Zr4MnRh3 (P4/mmm), (110) surface, 11.4 Å film by PBEsol -> net magnetic moment 0.12 μB/atom
ZrCu6Ga6 (C2/m, monoclinic), neutral Cu antisite on the Ga site (Cu_Ga) (site 3 of 3), 26-atom supercell, referenced to the pure elements by SOGGA (remark: doubtful: it includes the strain energy of another functional's geometry) -> formation energy 0.61 eV
Cr16Si2Al9 (Fmm2, orthorhombic), two solute atoms far from each other by r2SCAN -> shortest distance between the two Si atoms 4.207 Å
Pd2Ni5 (R-3m, rhombohedral), Co on the Ni site (Co_Ni) (site 1 of 3), 20% Co-doped by PBEsol -> density of states within about 0.4 eV of the Fermi level 1.352 states/eV per atom, spin polarisation near the Fermi level -63.34 %, net spin moment of the cell 4.938 μB, largest spin moment on one atom 1.859 μB
HfTi2Sb, (001)-oriented film, ~8 Å thick, indexed on the ordered crystal's axes, outermost Ti replaced by Ta by PBEsol -> density of states within about 0.2 eV of the Fermi level 1.048 states/eV per atom
MgPd2 (Pnma), (001) surface, 4.1 Å film by PET-OMat-S (machine-learned potential) -> surface energy 1.28 J/m2
WNi2 (P6/mmm) by BEEF-vdW -> formation energy -0.01 eV/atom
MgZrAl, (10-10) film, about 14 Å thick (on the ordered crystal's own axes), with Si for the outermost Al by r2SCAN -> work function 3.88 eV
Li2TaNbO6 (Pmm2), neutral O vacancy (next to 2 Li, 1 Nb and 1 Ta), 40-atom cell, from the pure elements by HSE06 (remark: doubtful: it includes the strain energy of another functional's geometry) -> formation energy 6.27 eV
Ag2SiSeTe2 (Cmc21) by HSE06 -> calculated smallest direct gap 1.494 eV
LaAgCu, (110)-oriented film, ~8 Å thick, indexed on the ordered crystal's axes, outermost La replaced by Lu by r2SCAN -> density of states within about 0.2 eV of the Fermi level 0.624 states/eV per atom
Mg3ZnMo4O16 (C2, monoclinic) by PET-OMAD-S (machine-learned potential) -> volume 10.9 Å³/atom
Ag, substitutional Pt dopant (Pt_Ag), 6.25% Pt-doped by r2SCAN -> lattice constant a 4.091 Å, mean distance from the doped site to its 12 nearest neighbours 2.879 Å, change in volume per atom -1.038 %
HfTi2GeO8 (Pm, monoclinic), neutral interstitial H (H_i), 24 atoms per supercell by rSCAN (remark: doubtful) -> net spin moment of the cell 1 μB, largest spin moment on one atom 0.307 μB
PtZn3 (Pm-3m, cubic), Cu on the Pt site (Cu_Pt), 1 out of 8 by PBEsol (remark: doubtful) -> substitution energy 1.30 eV
Co2PtPdSi2 (P4mm, tetragonal) by r2SCAN -> density of states within about 0.4 eV of the Fermi level 0.785 states/eV per atom